r2SCAN predicts that trigonal Ag3SrSb2 in No. 164 has a total magnetic moment per atom of 0.00 μB per atom.
r2SCAN predicts that triclinic W5Y36SbO72 in No. 2 (remark: the magnetic order is undecided) has a total magnetic moment per atom of 0.01 μB per atom.
r2SCAN predicts that tetragonal MgLaSi in No. 139 has a total magnetic moment per atom of 0.00 μB per atom.
PBE0 gives zircon-type HfSiO4 a total magnetic moment per atom of 0.00 μB per atom.
r2SCAN gives orthorhombic IrNiLu in No. 74 a total magnetic moment per atom of 0.00 μB per atom.
r2SCAN predicts that triclinic CoAg24P24S23 in No. 1 (remark: the magnetic order is undecided) has a total magnetic moment per atom of 0.01 μB per atom.
r2SCAN predicts that cubic U4Na3O12 in No. 204 (remark: the magnetic order is undecided) has a total magnetic moment per atom of 0.00 μB per atom.
rev-vdW-DF2 predicts that tetragonal NbTaSe in No. 129 has a total magnetic moment per atom of 0.00 μB per atom.
r2SCAN+rVV10 predicts that CdAlSbS in Pca21 has a total magnetic moment per atom of 0.00 μB per atom.
r2SCAN+D4 gives kermesite (Sb2OS2) a total magnetic moment per atom of 0.00 μB per atom.
r2SCAN gives Y2ZnGe3 in Pnma a total magnetic moment per atom of 0.00 μB per atom.
r2SCAN+rVV10 gives monoclinic Zn2Mg2Te3Se in No. 5 a total magnetic moment per atom of 0.00 μB per atom.